r2SCAN+rVV10 run on C13H9ClN4OS (space group P-1) finished: C–H nearest-neighbor distance = 1.08 Å, C–N nearest-neighbor distance = 1.30 Å, C–O nearest-neighbor distance = 1.36 Å, closest C–C contact distance = 1.38 Å, C–S nearest-neighbor distance = 1.72 Å, C–Cl nearest-neighbor distance = 1.75 Å
r2SCAN+rVV10 run on Y5Si2Sb2 (space group Cmce) finished: closest Si–Si contact distance = 2.93 Å, Y–Si nearest-neighbor distance = 2.94 Å, Y–Sb nearest-neighbor distance = 3.09 Å